Simulation summary

Zn substituting for Al near the a-Al2O3/a-InGa3Zn2O8 interface, 2.0 Å into the amorphous Al2O3 from interface 2, at a site bonded to 4 O
functional: HSE06
remark: one site in one model
net spin polarization N↑ − N↓ in charge state -1: 0.00 μB
Zn–O bond length, the shortest bond of the Zn atom, in charge state -1: 1.881 Å
IAO charge on the zinc atom (q = -1): 1.55 e

C on O's site near the interface of amorphous Al2O3 on amorphous In3GaZn2O8, 5.3 Å into the amorphous In3GaZn2O8 from interface 1
functional: HSE06
remark: one site in one model; a metastable level; the glass itself may hold the carrier; includes a wider rearrangement of the stack; this method missed its lab check
(+5/+4) charge transition level above the VBM of amorphous In3GaZn2O8: 0.28 eV

α-quartz SiO2(0001) slab with geminal silanols at 9.7 per nm², band of the O-H stretch of hydrogen-bonded OH bonded to Si (the higher in wavenumber of 2 such; one mode per cell) at the reacting site before the step O-H* + SiMe3(NMe2) → O-SiMe3* + HNMe2, 1.4 nm² cell
functional: rev-vdW-DF2
remark: such values missed their lab check in r2SCAN+rVV10
wave number (harmonic): 3411 cm⁻¹

a-In–Ga–Zn–O with cation ratio In:Ga:Zn = 2:1:1, In atom (bonded to 6 O; 3.75 Å from the defect) at an O vacancy with one H 3.4 Å away (charge -1; as H on metal; the missing O was bonded to 3 In and 1 Zn; the metals nearest to the vacant site are Ga at 1.6 Å, In at 1.7 Å, In at 2.4 Å, Zn at 3.0 Å and In at 3.6 Å)
functional: LAK on r2SCAN geometries
remark: such values missed their lab check, which had only other elements; a learned potential made the glass; metals trap two of the electrons, and in HSE06 such forms are almost never as stable as charge +1; the sign means little, as η is near 1
¹¹⁵In C_Q: 140 MHz

the reaction AlH2(iPr-amd)* → AlH2* + iPr-amd* on Al-terminated NiAl(100), iPr-amd: N,N'-diisopropylacetamidinate
functional: RPBE//rev-vdW-DF2
remark: the barrier may be far too high, as the path may not begin at the reactant's lowest pose
activation barrier relative to the adsorbed reactant: 0.31 eV
saddle-point energy with respect to the gaseous reactant: -0.52 eV

Cl occupying the oxygen site in a-InGaZnO4, at an O site originally bonded to In at 2.06 Å, Zn at 2.16 Å, In at 2.21 Å, In at 2.24 Å
functional: HISS
remark: a learned potential made the glass; not checked against measurements; one site in one model; includes a lasting rearrangement of the glass
Fermi level, counted upwards from the conduction band minimum, at which the ion takes two electrons and parts into a neutral O vacancy and a distant ion (charge +1): -0.07 eV

a-In–Ga–Zn–O with cation ratio In:Ga:Zn = 2:1:2, In atom (with a share of the trapped electrons; neighbours O at 2.11, 2.13, 2.14 and 2.39 Å; nearest metal Ga at 3.00 Å; 1.9 Å from the defect) at an O vacancy (charge 0; the missing O was bonded to 2 In and 2 Ga; nearest metals In at 1.9 Å, Ga at 2.1 Å, Ga at 2.2 Å, In at 2.4 Å and Zn at 2.9 Å)
functional: r2SCAN ΔSCF
remark: not checked against measurements; a learned potential made the glass; it may ionize in a larger cell
In 3d binding energy relative to the average for indium in the defect-free film: -0.90 eV

Al3Ru2 (space group I4/mmm), isolated [110] wire in vacuum, 0.77 nm in diameter,, 15 atoms per repeat, as Al9Ru6
functional: RPBE on rescaled r2SCAN geometries
remark: this method missed its lab check on elements' work functions
work function Φ: 4.10 eV

perovskite (CaTiO3)_8 containing 1 Ca-site Bi and 1 Ti-site Sc, one quasi-random cell, stress-free, space group P1, pseudocubic axes a ≤ b ≤ c
functional: r2SCAN+rVV10
remark: not checked against measurements; the perovskite cell's tilts and polarity may come from its cation order; functionals disagree on how polar it is; includes local shifts around the defects
average Ti polar off-centering along a: 0.042 Å
mean Ti polar displacement ⟨u_b⟩: 0.018 Å
mean Ti polar displacement along the c axis: 0.060 Å

the reaction SiHCl3* → SiCl3* + H* on Ru/Si-terminated CsCl-type RuSi(110) precovered with 14.4 Si per nm², 0.97 nm² cell
functional: RPBE//rev-vdW-DF2
remark: the surface itself rearranges
activation barrier for the back reaction starting from separately adsorbed products: 1.46 eV

clean (-111)-oriented monoclinic ZrO2 surface, surface Zr atom (bonded to 6 O and H; 0.9 Å below the adsorbate-free surface's top heavy atom) beside intact adsorbed SiH2Cl2, coverage 0.75 per nm²
functional: PBEsol ΔSCF on r2SCAN+rVV10 geometries
remark: its lab check passed, but had no case like this; at best metastable, as a reacted form is lower; less sure for a transition metal in a compound
XPS chemical shift of Zr 3d5/2 from the substrate component: -0.07 eV

gaseous Mg(OiPr)2, name: diisopropoxomagnesium
functional: binary-encounter-Bethe (BEB) theory on G0W0 levels//ωB97X-D3(BJ)
remark: not checked against measurements
peak position of the electron-impact ionization cross section: 74 eV

bare (001) surface of C54-TiSi2, S atom (bonded to Si and Ti of the surface) of reacted SO2 (split into 2 × O (on Si and Ti) and S (on Si and Ti)), coverage 0.64 per nm²
functional: r2SCAN on r2SCAN+rVV10 geometries
remark: the thin slab distorts; the surface is metastable, as it has a lower form; other products may be lower
S Bader charge (ground state): -1.05 e
Bader charge on core-ionised S, counting the hole's positive charge: -0.74 e
Bader electrons gained by the adsorbate upon core-hole creation (overestimates the charge transfer): 0.71

O vacancy with added N near the Al2O3/Ga-terminated GaAs(001) interface, 0.1 Å into the amorphous Al2O3 from interface 1, the upper cation-terminated (001) face of GaAs against Al2O3
functional: HISS
remark: one site in one model; includes a wider rearrangement of the stack; a lower structure may be missing; not checked against measurements
reaction energy ΔE of passivation by atom exchange with N2 molecules, for a Fermi level in the middle of the GaAs band gap (ΔE < 0 if exothermic): 0.47 eV
defect passivation reaction energy from NH3 evolving 3/2 H2, exothermic negative, E_F at midgap of GaAs: 1.70 eV

K atom inserted into amorphous Ta3N5, charge +1, mean over cells
functional: DD-PBE0 on r2SCAN geometries
remark: not checked against measurements; a learned potential made the glass; a lower path may be missing; the glass settles at the lowest site, which raises the barrier
barrier to diffuse 10 Å from its lowest-energy site: 5.74 eV

amorphous Ga-Zn oxide (Ga:Zn = 1:1), Zn atom (bonded to 4 O; 3.93 Å from the defect) at an O vacancy (charge 0; the missing O was bonded to 1 Ga and 2 Zn; nearest metals Ga at 1.4 Å, Zn at 1.5 Å, Zn at 1.8 Å, Ga at 3.3 Å and Ga at 3.4 Å)
functional: r²SCAN
remark: such values missed their lab check; a learned potential made the glass; the sign means little, as η is near 1
⁶⁷Zn quadrupolar coupling constant C_Q: -7.8 MHz
quadrupolar asymmetry parameter η_Q: 0.97

amorphous Ga-Zn oxide (Ga:Zn = 2:1), Ga atom (bonded to 4 O; 3.42 Å from the defect) at an O vacancy with one H 2.8 Å away (charge -1; as H on metal; the missing O was bonded to 2 Ga and 1 Zn; the metals nearest to the vacant site are Ga at 1.5 Å, Ga at 1.5 Å, Zn at 2.6 Å, Ga at 3.5 Å and Zn at 3.5 Å)
functional: r²SCAN
remark: not checked against measurements; a learned potential made the glass; metals trap two of the electrons; without the cell's charged background, about 0.2 eV higher per unit of positive charge; with the core hole its sign may differ
initial-state Ga 1s core-level shift (CLS) from the mean Ga binding energy in the defect-free film: -0.46 eV
Ga 1s binding energy shift in the initial-state approximation, relative to the same atom without the defect: -0.08 eV

Al2Au (space group Fm-3m), Ag on the Al site (Ag_Al)
functional: PBEsol on r2SCAN geometries
remark: not checked against measurements
Ag impurity formation energy, referenced to bulk Ag and bulk Al: 0.97 eV

monoclinic Ga2O3, Mg–S complex (Mg_Ga–S_O), charge 0, spin 1/2, on the O site with 3 Ga at a mean 1.91 Å and the Ga site with 6 O at a mean 2.00 Å, about C1 symmetry, nucleus: O with 3 Ga at 1.86 to 2.03 Å and 1 Mg at 2.14 Å, 2.98 Å from the atom with the most spin
functional: r2SCAN on HSE06 geometries
remark: this charge is never the stable one
Voronoi spin population of the atom: 0.021 electrons

Co(acac)2 adsorbed on Co/Si-terminated CoSi(100) precovered with 14.1 Si per nm², 1.56 nm² cell, acac: acetylacetonate
functional: rev-vdW-DF2
remark: the surface itself rearranges; an adsorbed state may be short-lived
shortest interfacial Co–Si bond, adsorbate Co to surface Si: 2.32 Å
shortest interfacial C–Si bond, adsorbate C to surface Si: 1.96 Å
shortest interfacial O–Si bond, adsorbate O to surface Si: 1.76 Å
largest C-C bond length inside the adsorbate: 1.52 Å
longest cobalt-oxygen bond length in the adsorbate: 1.95 Å
longest carbon-oxygen bond length in the adsorbate: 1.46 Å

bare Rh(111) surface, ordered monolayer of the carboxylic acid C7H6O2 (R-COOH → RCOO* + ½ H2, R = phenyl)
functional: r2SCAN+rVV10 on rev-vdW-DF2 geometries
remark: not checked against measurements; a small difference, which magnifies errors
reaction energy per additional molecule as coverage goes from 3.22 to 4.02 nm⁻² (negative if favourable): -1.9 eV
reaction energy per additional molecule as coverage goes from 4.02 to 4.60 nm⁻² (negative if favourable): -1.3 eV

Si (space group P63/mmc), hexagonal-diamond structure, in tension along [10-10], other stresses relaxed
functional: RPBE
remark: not checked against measurements
engineering strain corresponding to the ideal tensile strength: 22.5 %

shorted PbTiO3-based FeCAP (P4mm phase, (001) orientation) with Cr(001) electrodes, 16 cation planes thick, ending in TiO2 below and PbO above, bcc Cr strained to fit the film, abrupt single-domain model, polarized away from the top interface, planes counted from the interface that the polarization points away from
functional: r2SCAN+rVV10
remark: not checked against measurements
polar cation–anion offset (out of plane, cation plane no. 7): 0.46 Å
polar cation–anion offset (out of plane, cation plane no. 8): 0.33 Å
polar cation–anion offset (out of plane, cation plane no. 9): 0.45 Å
polar cation–anion offset (out of plane, cation plane no. 10): 0.32 Å
polar cation–anion offset (out of plane, cation plane no. 11): 0.43 Å
polar cation–anion offset (out of plane, cation plane no. 12): 0.31 Å

amorphous HfO2 with 6.7 OH per nm², Cl atom (bonded to Nb; Cl-Nb 2.32 Å; one of 3 alike) of intact adsorbed NbCl5, coverage 0.84 per nm²
functional: r2SCAN ΔSCF on r2SCAN+rVV10 geometries
remark: not checked against measurements; one small patch, and a learned potential made the glass; a bond of the surface opens
Cl 2p3/2 BE shift from the 5-atom average of Cl bonded to Nb in gas-phase NbCl5: -3.09 eV
initial-state contribution to the Cl 2p3/2 core-level shift relative to Cl bonded to Nb in gaseous NbCl5, a mean over 5 such atoms: -2.20 eV
final-state (screening) contribution to the Cl 2p3/2 binding-energy shift relative to Cl bonded to Nb in gaseous NbCl5, averaged over 5 such atoms: -0.89 eV